Computed values

| formula | space group | system | theory | result |
|---|---|---|---|---|
| rhombohedral barium cerium oxide (Ba₃Ce₄O₉) | R3 | - | DFT (PBEsol) | formation energy from the elements -3.1 eV/atom |
| GdSn3 | P4/mmm | -1.5% uniaxial strain along [110], other dimensions held | PBEsol+U+SOC | magnetization M 0.0 μ_B/atom |
| monoclinic Be₃Zn₂CdSe₃Te₃ | Cm | - | DFT (r2SCAN) | average distance from the Be site to its 4 nearest neighbors 2.424 Å |
| triclinic C₂H₇N₃S₂ | P-1 | - | HSE06+D3(BJ) | volume per atom 10 Å3/atom |